First-principles data

With RPBE-D3(0) on r2SCAN+rVV10 geometries, we obtain for one He atom on free-standing graphene with a divacancy (remark: r2SCAN+rVV10 missed its lab check on the few such cases measured) an adsorption energy (in its physisorption well, negative if bound) of -0.027 eV. Calculations on AlMe2Cl adsorbed on bare Si(111), with adatoms and rest atoms (2×2) (associative (non-dissociative) adsorption at 0.65 nm⁻²) with ωB97M-V//r2SCAN+rVV10 (remark: the same calculation in r2SCAN+rVV10 missed its lab check; partly dissociated, with a bond stretched by over 18%; at best metastable, as a reacted form is lower in r2SCAN+rVV10) yield an adsorption energy (against half a free [AlMe2Cl]2 molecule) of -0.98 eV. With r2SCAN+rVV10, we obtain for AlCl₃ on AlN(101̄0) where each outermost Al holds one OH and each outermost N holds one H (associative (non-dissociative) adsorption at 1.08 nm⁻²) (remark: not checked against measurements; the surface is metastable, as it has a lower form; a bond of the surface opens) an adsorption energy (against half a free Al2Cl6 molecule) of -1.57 eV. With RPBE-D3//r2SCAN+rVV10, we obtain for AlCl₃ on non-crystalline HfO₂ with 6.7 F per nm² (associative (non-dissociative) adsorption at 0.84 nm⁻²) (remark: not checked against measurements; one small patch, and a learned potential made the glass; the surface is metastable, as it has a lower form) an adsorption energy (against half a free Al2Cl6 molecule) of -1.18 eV. Calculations on AlCl₃ adsorbed on amorphous Si₃N₄ with 4.3 NH₂ and 4.3 NH per nm² (associative (non-dissociative) adsorption at 0.86 nm⁻²) with r2SCAN+rVV10 (remark: not checked against measurements; one small patch, and a learned potential made the glass; the surface is metastable, as it has a lower form) yield an adsorption energy (against half a free Al2Cl6 molecule) of -1.81 eV. With HSE06-D3//r2SCAN+rVV10, we obtain for AlMe2Cl adsorbed on hydroxylated tetragonal SrTiO3(001), SrO-ended, with 3.3 OH that bridge two Sr and 3.3 lattice OH per nm² (associative (non-dissociative) adsorption at 0.83 nm⁻²) (remark: not checked against measurements; partly dissociated, with a bond stretched by over 18%; the real surface's reconstruction is left out; the surface is metastable, as it has a lower form) an adsorption energy (against half a free [AlMe2Cl]2 molecule) of -2.62 eV. Calculations on the reaction P2(g) → P2* (adsorption of a growth species) on clean Si(001)-2x1, As top layer (lateral cell area of 2.36 nm²) with rev-vdW-DF2//r2SCAN+rVV10 (remark: not checked against measurements) yield an adsorption energy (negative if bound) of -0.44 eV. Calculations on Al(CH3)2Cl/MgO(100) (clean surface) (associative (non-dissociative) adsorption at 0.71 nm⁻²) with ωB97M-V//r2SCAN+rVV10 (remark: not checked against measurements) yield an adsorption energy (against half a free [AlMe2Cl]2 molecule) of -1.61 eV. Calculations on free-standing porous graphene (ten atoms of two edge-sharing hexagons removed, all 8 rim atoms singly H-terminated) with one NH₃ molecule on it with HSE06-D3(BJ) on r2SCAN+rVV10 geometries (remark: r2SCAN+rVV10 missed its lab check on the few such cases measured) yield an adsorption energy (in its physisorption well, negative if bound) of -0.340 eV. Calculations on the reaction As4(g) → As4* (adsorption of a growth species) on clean GaAs(001) with the β2(2×4) reconstruction (lateral cell area of 2.55 nm²) with RPBE//r2SCAN+rVV10 (remark: not checked against measurements) yield an adsorption energy (negative if bound) of 0.10 eV. Calculations on atomic B on the Mo(110) surface (1.8 B atoms/nm², most stable site) with rev-vdW-DF2 (remark: this method missed its lab check on pure metals) yield an adsorption energy (B taken from gaseous BH3 minus 3/2 H2, negative if exothermic) of -0.94 eV. With RPBE-D3//r2SCAN+rVV10, we obtain for AlMe2Cl adsorbed on a free monolayer of MoSe2 (associative (non-dissociative) adsorption at 0.66 nm⁻²) (remark: not checked against measurements) an adsorption energy (against half a free [AlMe2Cl]2 molecule) of -0.08 eV. Calculations on the reaction InCH3(g) → InCH3* (adsorption of a growth species) on clean GaN(0001) surface with gallium adatoms in a (2×2) arrangement (lateral cell area of 1.05 nm²) with RPBE//r2SCAN+rVV10 (remark: not checked against measurements) yield an adsorption energy (negative if bound) of -1.61 eV. Calculations on AlCl₃/Ti(0001), clean surface (associative (non-dissociative) adsorption at 0.84 nm⁻²) with vdW-DF2 (remark: the same calculation in r2SCAN+rVV10 missed its lab check; may include a change of the slab's magnetic state; at best metastable, as a reacted form is lower in r2SCAN+rVV10) yield an adsorption energy (against half a free Al2Cl6 molecule) of -2.30 eV. Calculations on atomic C on the W(110) surface (1.8 C atoms/nm², most stable site) with rev-vdW-DF2 (remark: this method missed its lab check on pure metals) yield an adsorption energy (C taken from gaseous CH4 minus 2 H2, negative if exothermic) of 0.85 eV. Calculations on AlMe3 adsorbed on bare 4H-SiC(11-20) (coverage 0.93 per nm², intact) with rev-vdW-DF2//r2SCAN+rVV10 (remark: the same calculation in r2SCAN+rVV10 missed its lab check) yield an adsorption energy (against half a free Al2Me6 molecule) of -2.52 eV. Calculations on Si_ad on the (111) face of Cu (2.0 silicon atoms per square nanometre, energetically most favourable site) with rev-vdW-DF2 (remark: this method missed its lab check on pure metals) yield an adsorption energy (Si taken from solid Si, negative if exothermic) of 0.63 eV. With rev-vdW-DF2, we obtain for AlCl3 adsorbed on bare NiSi(010), in the setting Pnma, whose b is the shortest axis (coverage 0.89 per nm², intact) (remark: not checked against measurements; may include a relaxation of the slab itself; the thin slab distorts; the surface is metastable, as it has a lower form) an adsorption energy (against half a free Al2Cl6 molecule) of -1.33 eV. With RPBE//r2SCAN+rVV10, we obtain for the reaction InCH3(g) → InCH3* (adsorption of a growth species) on InP(001)-(2×2):H (one H on each dimer, 1.39 nm² cell) (remark: not checked against measurements) an adsorption energy (negative if bound) of -0.23 eV. With rev-vdW-DF2, we obtain for atomic O on the stepped Ru(10-15) surface (1.0 oxygen atoms per square nanometre, energetically most favourable site) (remark: this method missed its lab check on pure metals) an adsorption energy (O taken from gaseous H2O minus H2, negative if exothermic) of -0.85 eV. Calculations on AlMe3 adsorbed on amorphous Al2O3 with 7.2 OH per nm² (associative (non-dissociative) adsorption at 0.90 nm⁻²) with rev-vdW-DF2//r2SCAN+rVV10 (remark: not checked against measurements; one small patch, and a learned potential made the glass; the surface is metastable, as it has a lower form; at best metastable, as a reacted form is lower in r2SCAN+rVV10; a bond of the surface opens) yield an adsorption energy (against half a free Al2Me6 molecule) of -1.16 eV. Calculations on one H2 molecule on free-standing pristine monolayer 1H-TaS2 with RPBE-D3(0) on rev-vdW-DF2 geometries (remark: r2SCAN+rVV10 missed its lab check on the few such cases measured; the molecule can also react with the sheet) yield an adsorption energy (in its physisorption well, negative if bound) of -0.066 eV. Calculations on AlMe3 adsorbed on fluorinated wurtzite ZnO(10-10), with 11.9 F per nm² (coverage 0.75 per nm², intact) with r2SCAN+rVV10 (remark: not checked against measurements; the surface is metastable, as it has a lower form; a bond of the surface opens) yield an adsorption energy (against half a free Al2Me6 molecule) of -1.08 eV. With RPBE on rescaled rev-vdW-DF2 geometries, we obtain for F adsorbed on Si-terminated NiSi₂(111) (2.0 fluorine atoms per square nanometre, energetically most favourable site) (remark: the same calculation in rev-vdW-DF2 missed its lab check on pure metals) an adsorption energy (F taken from gaseous HF minus ½ H2, negative if exothermic) of -1.33 eV. Calculations on one H2O molecule on free-standing monolayer h-BN with a divacancy with RPBE-D3(0) on r2SCAN+rVV10 geometries (remark: r2SCAN+rVV10 missed its lab check on the few such cases measured; the molecule can also react with the sheet) yield an adsorption energy (in its physisorption well, negative if bound) of -0.206 eV. Calculations on atomic S on the Si-terminated C54-TiSi2(111) surface (axes a < b < c, 1.5 S atoms/nm², most stable site) with rev-vdW-DF2 (remark: this method missed its lab check on pure metals; the clean surface is partly reconstructed) yield an adsorption energy (S taken from gaseous H2S minus H2, negative if exothermic) of -1.41 eV. With RPBE on rescaled rev-vdW-DF2 geometries, we obtain for atomic H on the Rh(100) surface (1.7 H atoms/nm², most stable site) (remark: the same calculation in rev-vdW-DF2 missed its lab check on pure metals) an adsorption energy (H taken from gaseous ½ H2, negative if exothermic) of -0.37 eV. Calculations on BH₃/hydroxylated anatase TiO₂(001), terminal OH density 4.7 nm⁻² (associative (non-dissociative) adsorption at 0.78 nm⁻²) with HSE06-D3//r2SCAN+rVV10 (remark: not checked against measurements; the real surface's reconstruction is left out; at best metastable, as a reacted form is lower in r2SCAN+rVV10) yield an adsorption energy (against half a free B2H6 molecule) of -0.25 eV. Calculations on atomic P on the ferromagnetic Co(0001) surface (2.1 phosphorus atoms per square nanometre, energetically most favourable site) with r2SCAN+rVV10 on rescaled rev-vdW-DF2 geometries (remark: the same calculation in rev-vdW-DF2 missed its lab check on pure metals) yield an adsorption energy (P taken from gaseous PH3 minus 3/2 H2, negative if exothermic) of -1.18 eV. Calculations on AlMe3 adsorbed on bare bixbyite In2O3(111) (associative (non-dissociative) adsorption at 0.56 nm⁻²) with r2SCAN+rVV10 (remark: not checked against measurements; at best metastable, as a reacted form is lower in r2SCAN+rVV10) yield an adsorption energy (against half a free Al2Me6 molecule) of -1.89 eV. With rev-vdW-DF2 on r2SCAN+rVV10 geometries, we obtain for one Ar atom on free-standing monolayer h-BN with a divacancy (remark: r2SCAN+rVV10 missed its lab check on the few such cases measured) an adsorption energy (in its physisorption well, negative if bound) of -0.093 eV. Calculations on AlMe2Cl adsorbed on hydroxylated β-Ga2O3(010), with 5.8 terminal OH and 5.8 bridging OH per nm² (associative (non-dissociative) adsorption at 0.73 nm⁻²) with rev-vdW-DF2//r2SCAN+rVV10 (remark: not checked against measurements) yield an adsorption energy (against half a free [AlMe2Cl]2 molecule) of -1.12 eV.